Q: What does LDA give for C15 ScAl2?
A: The D(E) averaged from about 0.2 eV below to about 0.2 eV above E_F is 0.605 states/eV per atom.

Q: What does vdW-DF-C09 give for PdNiBi2 (#164)?
A: The D(E) averaged from about 0.2 eV below to about 0.2 eV above E_F is 0.607 states/eV per atom and the mean Fermi speed is 6.394 10⁵ m/s.

Task: estimate the RPBE result for L12 TaCo3 (#221).
Answer: D(E) averaged from about 0.2 eV below to about 0.2 eV above E_F 0.902 states/eV per atom and mean Fermi speed 2.637 10⁵ m/s

Q: What does PBEsol give for WN (#186) (under biaxial strain of -1.2% in the (10-10) plane)?
A: The D(E) averaged from about 0.2 eV below to about 0.2 eV above E_F is 0.653 states/eV per atom, the mean Fermi speed is 4.004 10⁵ m/s, the elastic strain energy is 5.116 meV atom⁻¹ and the avg. in-plane stress (+ = tension) is -5.558 GPa.

Task: estimate the LDA (VWN) result for ordered CoSi0.5Ge0.5 (#123).
Answer: D(E) averaged from about 0.2 eV below to about 0.2 eV above E_F 0.955 states/eV per atom, mean Fermi speed 2.734 10⁵ m/s, spin polarization near the Fermi level -46.83 % and maximum site-projected spin moment 0.483 Bohr magnetons

Q: What does PBEsol give for IrAgCu2 (#25)?
A: The D(E) averaged from about 0.2 eV below to about 0.2 eV above E_F is 0.761 states/eV per atom and the mean Fermi speed is 3.681 10⁵ m/s.

Q: What does PBEsol give for ZrNbN2 (P4/mmm) (-1% uniaxial strain along [001])?
A: The D(E) averaged from about 0.2 eV below to about 0.2 eV above E_F is 0.440 states/eV per atom, the elastic strain energy is 2.171 meV atom⁻¹ and the uniaxial tensile stress (negative in compression) is -5.689 GPa.

Q: What does PBE give for TaN (#189)?
A: The D(E) averaged from about 0.2 eV below to about 0.2 eV above E_F is 0.099 states/eV per atom.

Q: What does RPBE give for ordered MnCd0.5Zn0.5 (#123)?
A: The D(E) averaged from about 0.2 eV below to about 0.2 eV above E_F is 0.819 states/eV per atom, the mean Fermi speed is 3.287 10⁵ m/s, the spin polarization near the Fermi level is -60.66 % and the maximum site-projected spin moment is 3.288 Bohr magnetons.

Q: What does PBEsol give for CuMnSe2 (#156)?
A: The D(E) averaged from about 0.2 eV below to about 0.2 eV above E_F is 0.518 states/eV per atom, the mean Fermi speed is 3.757 10⁵ m/s, the spin polarization near the Fermi level is 56.85 % and the maximum site-projected spin moment is 4.102 Bohr magnetons.

Q: What does PBE+D3(BJ) give for PtTe (#166)?
A: The D(E) averaged from about 0.2 eV below to about 0.2 eV above E_F is 0.480 states/eV per atom and the mean Fermi speed is 8.219 10⁵ m/s.

Q: What does rev-vdW-DF2 give for rocksalt TiN (sheared by +4.5% between the [001] and [110] axes)?
A: The D(E) averaged from about 0.2 eV below to about 0.2 eV above E_F is 0.419 states/eV per atom, the mean Fermi speed is 7.011 10⁵ m/s, the elastic strain energy is 9.952 meV atom⁻¹ and the shear stress σ_s is 7.498 GPa.

Task: estimate the LDA (VWN) result for NiCuSe2S2 (P2/m) (+1.5% uniaxial strain along [001]).
Answer: D(E) averaged from about 0.2 eV below to about 0.2 eV above E_F 0.541 states/eV per atom

Q: What does PBEsol give for HfNbMo2 (#10)?
A: The D(E) averaged from about 0.2 eV below to about 0.2 eV above E_F is 1.055 states/eV per atom.

Q: What does LDA give for ordered MoAs0.75P0.25 (#5) (under biaxial strain of -0.5% in the (100) plane)?
A: The D(E) averaged from about 0.2 eV below to about 0.2 eV above E_F is 0.648 states/eV per atom, the elastic strain energy is 1.189 meV atom⁻¹ and the avg. in-plane stress (+ = tension) is -2.346 GPa.

Q: What does r2SCAN+D3(BJ) give for La3Tl (#221)?
A: The D(E) averaged from about 0.2 eV below to about 0.2 eV above E_F is 1.381 states/eV per atom.